## MoF6 adsorbate on the clean (111) surface of nickel, coverage 1.20 per nm², intact
vdW-DF2 results
shortest bond from adsorbate F to surface Ni: 2.07 Å